First-principles data

| crystal | symmetry | case | functional | remark | result | observed |
|---|---|---|---|---|---|---|
| MnAsSeS3 | P-1 | - | PBEsol+DMFT | - | largest lasting moment of a d shell in the paramagnet 2.527 μB; largest instantaneous moment of a d shell 2.901 μB | - |
| Li4OBr2 | I4/mmm | (100) surface, 3.9 Å film | r2SCAN+D3(BJ)-ATM | - | ionization energy 5.96 eV | - |
| AgSCO₃F₃ | R3̄ | two-dimensional structure, 1 layer | PBEsol+D3(BJ) | - | electron effective mass 1.34 electron masses | - |
| (1 0 0)-oriented CaAuAl surface | P4/nmm | 19.3 Å film | PET-OMAD-S (machine-learned potential) | - | surface energy 0.95 J/m² | - |
| TaPtTe₅ | Cmcm | - | rev-vdW-DF2 | - | formation energy -0.33 eV per atom | - |
| Hf₃O | P6₃22 | - | DFT (r2SCAN) | - | formation energy -1.45 eV per atom | - |
| La₂YAg₆Al₆ | Fmmm | - | DFT (r2SCAN) | - | formation energy -0.35 eV per atom | - |
| 2H-SiC | P63mc | Li substituting for Si, 1 in 36 | hybrid DFT (HSE06) | doubtful: the moment doesn't fit the electron count, so bands are partly filled on this k-mesh | calculated widest gap near the Fermi level 2.002 eV; calculated gap between filled and empty levels 0.000 eV; net spin moment of the cell 1.5 μB; largest spin moment on one atom 0.316 μB | undoped SiC (2H, P63mc): band gap 3.3 eV |
| Zn₂GaPN₄ | Pmn2₁ | - | hybrid DFT (HSE06) | - | volume 10.6 Å³ per atom | - |
| (0 0 1)-oriented CoTeO₃ surface | Pnma | 10.5 Å film | HISS | not the ground state; doubtful: the result may have an error that comes from the set-up or the analysis | largest spin moment on one atom 2.670 μB | - |
| CaZnGe | P63/mmc | Ni substituting for Zn, 1 in 8 | DFT (LDA) | - | density of states within about 0.4 eV of the Fermi level 0.364 states/eV per atom | - |
| Mg2LaZn2 | I4/mmm | (100) surface, 4.3 Å film | DFT (LDA) | - | density of states within about 0.2 eV of the Fermi level 1.043 states/eV per atom | - |
| CuSiO₃ | Pmma | substitutional Fe impurity at the Cu site, 1 in 8 | rVV10 | not the ground state; doubtful: the cell isn't fully relaxed | net spin moment of the cell 11 μB; largest spin moment on one atom 3.613 μB | - |
| eta-Ti₃Cu₃O | - | substitutional Ge impurity at the Cu site (12-fold site), 1 in 12 | HSE03 | doubtful: the average over energy may be far from the value at the Fermi level itself, and can even change the other way | density of states within about 0.4 eV of the Fermi level 0.670 states/eV per atom | - |
| Sr₅Ga₂Bi | I4/mcm | - | hybrid DFT (HSE06) | - | density of states within about 0.4 eV of the Fermi level 0.692 states/eV per atom; shear modulus (Hill average) 14.41 GPa; Young's modulus (Hill average) 36.35 GPa; elastic constant C11 41.88 GPa; elastic constant C12 17.89 GPa; elastic constant C13 20.42 GPa | - |
| Zr2Pd2Au | Cmcm | - | EAM (force field) | - | shear modulus (Hill average) 22.93 GPa; Young's modulus (Hill average) 65.40 GPa; Poisson's ratio (Hill average) 0.426; longitudinal speed of sound in a polycrystal 4.177 km/s; transverse speed of sound in a polycrystal 1.497 km/s; elastic Debye temperature 189.0 K | - |
| Pt₃Ag₅ | P4/mmm | - | EAM (force field) | - | elastic constant C44 48.48 GPa; Poisson's ratio (Hill average) 0.359; longitudinal speed of sound in a polycrystal 3.537 km/s; transverse speed of sound in a polycrystal 1.659 km/s; elastic Debye temperature 220.0 K | - |
| InCoTiS₃ | P2₁/m | neutral native S interstitial, 36-atom cell | optPBE-vdW | - | density of states within about 0.4 eV of the Fermi level 0.463 states/eV per atom; spin polarisation near the Fermi level -13.69 %; net spin moment of the cell 6.914 μB; largest spin moment on one atom 1.226 μB | - |
| Nb₇S₁₂ | C2/m | - | vdW-DF3-opt2 | doubtful: it includes the strain energy of another functional's geometry | formation energy -1.30 eV per atom | - |
| Tl₃InCu₂Cl₄Br₄ | Amm2 | - | DFT-PBEsol | - | density 6.108 g/cm³; mean distance to the nearest neighbour 2.651 Å; lattice constant a 6.708 Å; lattice constant b 6.698 Å; lattice constant c 15.93 Å; mean distance from Tl to its 9 nearest neighbours 3.298 Å | - |
| ScAuZn | P6̄2m | - | vdW-DF3-opt2 | doubtful: it includes the strain energy of another functional's geometry | formation energy -0.66 eV per atom | - |
| Sc5ZrSb6 | C2/m | neutral Sc vacancy (site 2 of 3), 48-atom cell, from the pure elements | hybrid DFT (HSE06) | doubtful: it includes the strain energy of another functional's geometry | formation energy 2.92 eV | - |
| MgTiCu4 | P4/mmm | neutral Mg-on-Ti antisite, 24-atom cell | PBEsol+DMFT | - | largest lasting moment of a d shell in the paramagnet 0.390 μB; largest instantaneous moment of a d shell 1.700 μB | - |
| (101̄1)-oriented Ta₅Ni₈ surface | R3̄m | 12.2 Å film | optB88-vdW | doubtful: it includes the strain energy of another functional's geometry | surface energy 2.85 J/m² | - |
| (0 0 1)-oriented ScSbTe surface | Pnma | 14.5 Å film | BEEF-vdW | - | calculated smallest direct gap 0.372 eV | - |
| (0 1 0)-oriented CaMgAuIn surface | Cmc2₁ | 10.4 Å film | DFT (r2SCAN) | - | work function 2.80 eV | - |
| (1 0 0)-oriented Cd₂SnGeP₄ surface | I4̄ | 14.5 Å film | DFT (r2SCAN) | - | calculated band gap 1.05 eV | - |
| LuVO4 | C2/c | Ir substituting for Lu, 1 in 4 | HSE12s | - | calculated widest gap near the Fermi level 2.984 eV; calculated gap between filled and empty levels 2.984 eV | undoped LuVO4 (I41/amd): band gap 3.8 eV (single crystal) |
| Ta₃Mo₄Cr | P4/mmm | - | DFT (r2SCAN) | - | density of states within about 0.4 eV of the Fermi level 0.567 states/eV per atom | - |
| Cs2KRhCl6 | Fm-3m | - | DFT (r2SCAN) | - | electron effective mass 0.97 electron masses | - |
| (1 1 0)-oriented CaYS₂ surface | P4/mmm | 11.0 Å film | DFT (r2SCAN) | - | calculated band gap 0.00 eV | - |
| Cr₂As | P4/nmm | - | PBEsol+DMFT | - | largest lasting moment of a d shell in the paramagnet 1.224 μB; largest instantaneous moment of a d shell 2.377 μB; mass enhancement of the quasiparticles 2.228 | - |